Crystal; Space group; System; Theory; Remark; Result
copper dialuminide (CuAl₂); I4/mcm; Mn_Cu + N_i defect complex, θ-type cell of 96 sites, r = 5.69 Å, zero common host neighbours, 4 Al around N; DFT-r2SCAN; "not checked against measurements; the functionals find different magnetic states"; binding energy E_b (positive values indicate an attractive interaction) -0.020 eV
scandium trialuminide (Al₃Sc); Pm3̄m; randomly distributed substitutional Nb on Sc sites, 48% of Sc sites, equivalent to 12.0 per 100 total lattice sites; r²SCAN on PBEsol geometries; -; "approximate Sc share of the projected DOS at the Fermi level 26 %; approximate Al share of the projected DOS at the Fermi level 20 %; approximate Nb share of the projected DOS at the Fermi level 53 %"